Relaxed structures from a DFT study of Ti on Al's site next to interstitial H in AlN (P63mc)

They can include metastable forms and reference structures, such as a clean host or a free molecule. Learned potentials proposed many of the starting structures, and made any amorphous part.

A periodic cell (Al79HN80Ti, net moment 2 μB), relaxed in HSE06:
161
Lattice="-12.4285 0 0 6.2142 -5.3817 9.9579 -1.5536 13.4542 0" pbc="T T T"
Al -6.206 1.796 0.002
Al -3.115 1.796 0.002
Al -7.758 4.501 0.001
Al -1.563 4.502 0.001
Al -12.43 7.181 0.003
Al -9.318 7.176 0
Al -7.764 9.866 0.002
Al -4.662 9.868 0
Al -9.325 12.566 0.009
Al -6.214 12.557 0.002
Al -3.104 12.565 0.007
H -12.428 11.34 1.312
N -9.179 1.838 1.843
N -0.14 1.837 1.841
N -7.763 -0.907 1.916
N -4.661 -0.9 1.904
N -1.558 -0.906 1.915
N -6.19 1.79 1.9
N -3.131 1.792 1.901
N -10.874 4.469 1.897
N -7.753 4.497 1.901
N -4.662 4.484 1.899
N -1.565 4.498 1.9
N -9.314 7.156 1.901
N -6.21 7.178 1.902
N -3.118 7.163 1.899
N 0.001 7.166 1.904
N -10.848 9.823 1.906
N -1.579 9.822 1.904
N -7.765 9.859 1.906
N -4.663 9.862 1.905
N -12.429 12.163 1.94
Ti -10.873 0.875 2.116
Al -7.723 0.894 2.506
Al -4.66 0.895 2.498
Al -1.597 0.895 2.505
Al -9.304 3.593 2.489
Al -6.211 3.584 2.488
Al -3.11 3.588 2.487
Al -0.016 3.592 2.488
Al -10.874 6.265 2.488
Al -7.757 6.276 2.494
Al -4.666 6.27 2.492
Al -1.559 6.279 2.491
Al -9.305 8.936 2.494
Al -3.125 8.94 2.494
Al -6.213 8.964 2.495
Al 0.001 8.951 2.501
Al -7.754 11.652 2.496
Al -4.674 11.654 2.496
Al -10.773 11.576 2.588
Al -1.655 11.576 2.588
N -9.3 -1.811 4.441
N -6.212 -1.796 4.395
N -3.109 -1.795 4.395
N -0.021 -1.81 4.44
N -7.757 0.894 4.398
N -4.661 0.897 4.397
N -1.564 0.895 4.397
N 1.554 0.871 4.381
N -9.316 3.586 4.385
N -6.212 3.587 4.392
N -3.11 3.588 4.391
N -0.004 3.584 4.384
N -7.762 6.277 4.397
N -4.665 6.278 4.396
N -1.555 6.276 4.392
N 1.554 6.271 4.388
N -9.319 8.959 4.395
N -6.214 8.97 4.398
N -3.11 8.962 4.396
N 0 8.963 4.398
Al -9.347 1.775 4.95
Al 0.027 1.775 4.95
Al -7.757 -0.889 5.003
Al -4.661 -0.894 4.982
Al -1.564 -0.889 5.002
Al 1.554 -0.884 4.969
Al -6.213 1.797 4.988
Al -3.108 1.797 4.986
Al -7.767 4.478 4.981
Al -4.662 4.483 4.981
Al -1.552 4.479 4.978
Al 1.553 4.472 4.972
Al -9.321 7.164 4.979
Al -6.214 7.177 4.988
Al -3.108 7.167 4.981
Al 0.001 7.164 4.982
Al -1.554 9.848 5.002
Al 1.555 9.848 5.003
Al -7.771 9.865 4.981
Al -4.658 9.867 4.981
N -6.223 -3.579 6.881
N -3.098 -3.579 6.881
N 0.005 -3.594 6.889
N 3.104 -3.594 6.89
N -7.768 -0.888 6.891
N -4.66 -0.89 6.877
N -1.552 -0.89 6.89
N 1.554 -0.906 6.884
N -6.212 1.801 6.888
N -3.108 1.798 6.885
N 0 1.795 6.869
N 3.108 1.796 6.869
N -7.766 4.489 6.884
N -4.661 4.49 6.885
N -1.553 4.485 6.88
N 1.553 4.484 6.875
N -9.323 7.171 6.877
N -6.214 7.194 6.898
N -3.105 7.172 6.878
N 0.001 7.17 6.884
Al 1.554 0.895 7.45
Al -6.216 -1.778 7.464
Al -3.105 -1.778 7.464
Al 0.003 -1.794 7.469
Al 3.105 -1.793 7.469
Al -7.773 0.908 7.468
Al -4.66 0.903 7.473
Al -1.547 0.907 7.467
Al -6.214 3.593 7.474
Al -3.105 3.59 7.469
Al 0.002 3.583 7.461
Al 3.104 3.584 7.459
Al -7.771 6.282 7.467
Al -4.657 6.284 7.468
Al -1.553 6.276 7.473
Al 1.554 6.273 7.471
Al -6.214 9.003 7.457
Al -3.099 8.964 7.462
Al 0.001 8.963 7.477
Al 3.099 8.964 7.461
N -1.534 -4.487 9.351
N 1.554 -4.489 9.372
N 4.642 -4.487 9.35
N -4.661 -4.396 9.37
N -6.224 -1.759 9.354
N -3.098 -1.759 9.354
N 0 -1.793 9.371
N 3.107 -1.792 9.372
N -4.661 0.905 9.373
N -1.548 0.909 9.368
N 1.553 0.9 9.361
N 4.657 0.912 9.369
N -6.214 3.599 9.378
N -3.104 3.592 9.369
N 0.001 3.592 9.367
N 3.102 3.593 9.363
N -7.761 6.299 9.371
N -4.667 6.299 9.372
N -1.557 6.28 9.376
N 1.557 6.28 9.375
Al -6.27 -3.54 9.918
Al -3.052 -3.541 9.918
Al -6.214 7.257 9.882
Al -4.661 -0.892 9.956
Al 1.553 -0.893 9.955
Al 0.005 1.798 9.955
Al 3.101 1.797 9.954
Al -4.651 4.486 9.956
Al 4.65 4.486 9.954

A periodic cell (Al79HN80Ti, charge +1, net moment 1 μB), relaxed in HSE06:
161
Lattice="-12.4285 0 0 6.2142 -5.3817 9.9579 -1.5536 13.4542 0" pbc="T T T"
Al -12.453 1.816 0.003
Al -9.296 1.816 0.003
Al -7.763 4.49 0
Al -4.661 4.486 0.001
Al -6.214 7.175 0.001
Al -9.278 12.571 0
Al -3.151 12.572 0
H -12.43 10.799 0.857
N -10.875 -0.882 1.903
N -7.766 -0.897 1.894
N -4.66 -0.897 1.897
N -1.554 -0.897 1.894
N -9.318 1.796 1.895
N -6.214 1.792 1.897
N -3.106 1.792 1.896
N -0.003 1.797 1.896
N -10.875 4.482 1.897
N -7.766 4.485 1.901
N -4.66 4.483 1.902
N -1.554 4.484 1.897
N -9.32 7.172 1.9
N -6.213 7.175 1.904
N -3.108 7.173 1.901
N 0 7.174 1.895
N -10.87 9.862 1.906
N -7.766 9.867 1.899
N -4.661 9.867 1.9
N -1.557 9.862 1.906
Al -10.875 0.942 2.502
Al -7.763 0.9 2.491
Al -4.66 0.897 2.488
Al -1.558 0.901 2.492
Al -9.32 3.595 2.488
Al -6.213 3.586 2.486
Al -3.106 3.587 2.486
Al -0.003 3.596 2.49
Al -10.875 6.275 2.486
Al -7.765 6.277 2.489
Al -4.662 6.275 2.489
Al -1.554 6.275 2.486
Al -9.307 8.959 2.491
Al -6.214 8.968 2.489
Al -3.121 8.96 2.492
Al 0 8.953 2.504
Al -10.843 11.652 2.512
Al -7.761 11.659 2.49
Al -4.667 11.659 2.491
Al -1.585 11.652 2.513
N -9.322 -1.792 4.392
N -6.215 -1.792 4.388
N -3.105 -1.793 4.388
N 0.001 -1.792 4.392
N -7.77 0.895 4.386
N -4.659 0.895 4.386
N -1.552 0.896 4.388
N 1.553 0.898 4.387
N -9.324 3.585 4.386
N -6.214 3.584 4.386
N -3.104 3.585 4.386
N 0 3.586 4.387
N -7.768 6.279 4.396
N -4.66 6.279 4.396
N -1.551 6.277 4.385
N 1.551 6.277 4.385
N -9.323 8.972 4.388
N -6.214 8.971 4.395
N -3.106 8.972 4.388
N 0 8.969 4.393
Al -7.765 -0.894 4.984
Al -4.66 -0.896 4.977
Al -1.556 -0.893 4.985
Al 1.553 -0.893 4.986
Al -9.319 1.794 4.981
Al -6.213 1.789 4.973
Al -3.107 1.792 4.977
Al -0.003 1.796 4.982
Al -7.769 4.477 4.967
Al -4.658 4.476 4.966
Al -1.553 4.483 4.976
Al 1.552 4.483 4.976
Al -9.329 7.176 4.967
Al -6.214 7.176 4.97
Al -3.099 7.176 4.967
Al 0 7.171 4.978
Al -7.77 9.87 4.974
Al -4.658 9.87 4.975
Al -1.553 9.865 4.983
Al 1.553 9.865 4.983
N -6.217 -3.587 6.878
N -3.104 -3.587 6.878
N 0.002 -3.586 6.879
N 3.106 -3.586 6.879
N -7.769 -0.898 6.879
N -4.66 -0.9 6.877
N -1.552 -0.897 6.88
N 1.554 -0.896 6.879
N -6.214 1.785 6.871
N -3.106 1.79 6.877
N 0.001 1.792 6.879
N 3.106 1.791 6.878
N -7.77 4.477 6.87
N -4.658 4.476 6.869
N -1.553 4.483 6.877
N 1.554 4.483 6.877
N -9.331 7.18 6.868
N -6.214 7.174 6.895
N -3.097 7.18 6.868
N 0 7.176 6.876
Al -6.214 3.577 7.446
Al -7.789 6.27 7.407
Al -4.639 6.269 7.407
Al -6.214 8.984 7.433
Al -6.215 -1.789 7.464
Al -3.105 -1.789 7.465
Al 0.001 -1.792 7.47
Al 3.106 -1.792 7.469
Al -7.769 0.895 7.466
Al -4.659 0.894 7.464
Al -1.552 0.897 7.469
Al 1.552 0.897 7.471
Al -3.102 3.581 7.462
Al 0 3.585 7.467
Al 3.102 3.582 7.463
Al -1.547 6.275 7.461
Al 1.547 6.275 7.461
Al -3.102 8.972 7.462
Al 0 8.969 7.466
Al 3.102 8.972 7.461
N -6.214 3.567 9.345
N -7.82 6.271 9.328
N -4.609 6.271 9.328
N -4.661 -4.463 9.363
N -1.551 -4.483 9.365
N 1.553 -4.486 9.366
N 4.658 -4.482 9.365
N -6.216 -1.789 9.365
N -3.104 -1.789 9.366
N 0.001 -1.792 9.369
N 3.105 -1.793 9.368
N -4.658 0.894 9.366
N -1.551 0.898 9.369
N 1.552 0.896 9.37
N 4.658 0.896 9.366
N -3.105 3.583 9.366
N 0 3.586 9.368
N 3.104 3.583 9.367
N -1.545 6.275 9.363
N 1.545 6.275 9.363
Ti -6.214 7.136 9.912
Al 0.007 -3.582 9.956
Al 3.1 -3.582 9.956
Al -4.66 -0.896 9.956
Al 4.656 -0.894 9.955
Al -6.214 1.778 9.952
Al -3.104 1.787 9.956
Al 3.104 1.788 9.957
Al -4.659 4.453 9.95
Al -1.55 4.48 9.955
Al 1.55 4.481 9.956
Al 4.659 4.453 9.95
Al 0 7.176 9.955

A periodic cell (Al79HN80Ti), relaxed in HSE06:
161
Lattice="-12.4285 0 0 6.2142 -5.3817 9.9579 -1.5536 13.4542 0" pbc="T T T"
Al -12.435 1.802 0.003
Al -9.315 1.801 0.001
Al -10.873 4.48 -0.001
Al -9.329 7.184 0.001
Al -6.214 7.181 0.001
Al -3.1 7.186 0.001
Al -10.946 9.884 0.026
Al -7.78 9.865 0
Al -4.649 9.866 0
Al -1.482 9.885 0.027
Al -6.215 12.559 0
H -12.428 10.823 0.614
N -10.875 -0.864 1.947
N -7.77 -0.9 1.894
N -4.66 -0.897 1.901
N -1.551 -0.898 1.896
N -9.317 1.8 1.899
N -6.214 1.79 1.897
N -3.106 1.792 1.897
N -0.005 1.801 1.903
N -10.876 4.482 1.899
N -7.765 4.485 1.9
N -4.66 4.483 1.9
N -1.555 4.483 1.898
N -9.318 7.168 1.904
N -6.213 7.176 1.904
N -3.11 7.17 1.905
N 0 7.173 1.896
N -10.853 9.847 1.941
N -1.575 9.848 1.941
N -7.764 9.866 1.902
N -4.664 9.867 1.903
Al -10.875 0.934 2.503
Al -7.769 0.896 2.488
Al -4.659 0.896 2.487
Al -1.554 0.898 2.492
Al -9.32 3.593 2.487
Al -6.213 3.584 2.482
Al -3.106 3.586 2.486
Al -0.003 3.594 2.492
Al -10.877 6.277 2.485
Al -7.765 6.277 2.487
Al -4.661 6.276 2.487
Al -1.553 6.277 2.485
Al -9.308 8.96 2.496
Al -6.214 8.971 2.488
Al -3.12 8.96 2.497
Al 0 8.964 2.504
Al -10.862 11.643 2.512
Al -1.566 11.644 2.513
Al -7.766 11.657 2.49
Al -4.662 11.658 2.491
N -9.321 -1.792 4.402
N -6.215 -1.794 4.39
N -3.105 -1.794 4.391
N -0.002 -1.79 4.403
N -7.772 0.894 4.385
N -4.657 0.894 4.385
N -1.553 0.897 4.392
N 1.553 0.908 4.399
N -9.323 3.587 4.384
N -6.214 3.581 4.379
N -3.104 3.584 4.383
N -0.001 3.59 4.393
N -7.767 6.278 4.392
N -4.661 6.277 4.392
N -1.551 6.275 4.384
N 1.55 6.275 4.385
N -9.316 8.97 4.396
N -6.214 8.97 4.392
N -3.114 8.97 4.396
N -0.001 8.966 4.401
Al -7.766 -0.896 4.984
Al -4.66 -0.898 4.979
Al -1.556 -0.894 4.987
Al 1.554 -0.89 4.983
Al -9.318 1.798 4.985
Al -6.214 1.785 4.968
Al -3.108 1.795 4.981
Al -0.003 1.798 4.986
Al -7.767 4.477 4.964
Al -4.66 4.475 4.963
Al -1.556 4.483 4.981
Al 1.555 4.483 4.981
Al -9.329 7.177 4.964
Al -6.214 7.177 4.972
Al -3.099 7.177 4.964
Al 0 7.171 4.979
Al -7.767 9.866 4.981
Al -4.662 9.867 4.982
Al -1.556 9.864 4.98
Al 1.555 9.863 4.98
N -6.214 -3.59 6.882
N -3.107 -3.589 6.883
N 0.001 -3.583 6.881
N 3.106 -3.585 6.88
N -7.767 -0.9 6.881
N -4.659 -0.902 6.878
N -1.555 -0.894 6.885
N 1.554 -0.891 6.882
N -6.214 1.776 6.859
N -3.109 1.795 6.882
N -0.001 1.796 6.884
N 3.11 1.797 6.884
N -7.766 4.477 6.857
N -4.661 4.476 6.857
N -1.558 4.483 6.883
N 1.558 4.483 6.883
N -9.338 7.183 6.857
N -6.214 7.173 6.886
N -3.089 7.183 6.857
N 0 7.175 6.877
Al -6.214 3.568 7.444
Al -7.795 6.273 7.403
Al -4.633 6.272 7.402
Al -6.214 -1.794 7.47
Al -3.106 -1.793 7.472
Al 0.001 -1.789 7.469
Al 3.105 -1.792 7.468
Al -7.767 0.895 7.469
Al -4.661 0.893 7.467
Al -1.556 0.902 7.474
Al 1.555 0.903 7.472
Al -3.116 3.589 7.483
Al 0 3.59 7.474
Al 3.117 3.591 7.484
Al -1.549 6.277 7.464
Al 1.549 6.278 7.465
Al -6.214 8.974 7.47
Al -3.103 8.971 7.463
Al 0 8.97 7.465
Al 3.103 8.971 7.463
N -6.214 3.519 9.317
N -7.866 6.285 9.288
N -4.562 6.285 9.288
N -4.661 -4.464 9.376
N -1.546 -4.475 9.366
N 1.553 -4.483 9.367
N 4.654 -4.475 9.366
N -6.218 -1.791 9.369
N -3.101 -1.791 9.37
N 0.002 -1.785 9.37
N 3.103 -1.791 9.368
N -4.656 0.884 9.367
N -1.555 0.905 9.373
N 1.556 0.906 9.372
N 4.655 0.886 9.368
N -3.132 3.599 9.383
N 0 3.592 9.373
N 3.132 3.6 9.384
N -1.539 6.279 9.365
N 1.539 6.28 9.365
Al -6.214 1.771 9.948
Ti -6.214 7.031 9.943
Al 0.005 -3.578 9.954
Al 3.101 -3.581 9.955
Al -1.552 -0.889 9.957
Al 1.555 -0.888 9.957
Al 4.656 -0.899 9.957
Al -3.063 7.193 9.952
Al 3.064 7.193 9.953
